First-principles data

YAsP4 in P2_1/m was studied in r2SCAN, where its lattice thermal conductivity in its best direction at 300 K by the Boltzmann equation in r2SCAN equals 9.21 W/(m K).
rhombohedral CdSnO3 was studied in r2SCAN, where its lattice thermal conductivity in its best direction at 300 K by the Boltzmann equation in r2SCAN equals 9.29 W/(m K).
Within r2SCAN, Ca3Ge2O7 in Cmc2_1 is found to have a lattice thermal conductivity in its best direction at 300 K by the Boltzmann equation in r2SCAN of 5.29 W/(m K).
Al2CTe in I-42d was studied in r2SCAN, where its lattice thermal conductivity in its best direction at 300 K by the Boltzmann equation in r2SCAN equals 22.65 W/(m K).